DFT results

Task: estimate the SevenNet-0 (machine-learned potential) result for the scandium aluminum nitride Sc5AlN6 [C2/m] ((001) in-plane biaxial strain of +2%).
Answer: strain energy 9.747 meV/atom and average in-plane stress (tensile positive) 6.859 GPa